First-principles data

single Rh atom adsorbed on Ag(111) by r²SCAN+rVV10 (remark: this method missed its lab check on metal adatoms) => ΔE_ads from the free atom (negative = exothermic) -2.780 eV
single Ni adatom on Si(100)-(2×1), with one OH and one H on each dimer, and every OH on the same side of the row by HSE06+D3(BJ)//r²SCAN+rVV10 (remark: the same calculation in r2SCAN+rVV10 missed its lab check on metal adatoms; it lies within the top layers, so is no ordinary adatom) => ΔE_ads from the free atom (negative = exothermic) -3.190 eV
a single Hf adatom on Rh(111) by DFT (PBEsol) (remark: the same calculation in r2SCAN+rVV10 missed its lab check on metal adatoms) => ΔE_ads from the free atom (negative = exothermic) -8.242 eV
a single W adatom on Cu(111) with Ir in a quarter of its top layer by r²SCAN+rVV10 (remark: this method missed its lab check on metal adatoms; the adatom is metastable, as it's lower once it enters or rearranges the surface; the added element's arrangement is assumed) => ΔE_ads from the free atom (negative = exothermic) -4.599 eV
a single Ag adatom on Ta(110) under 1.5% of biaxial tension by RPBE (remark: the same calculation in r2SCAN+rVV10 missed its lab check on metal adatoms) => ΔE_ads from the free atom (negative = exothermic) -2.590 eV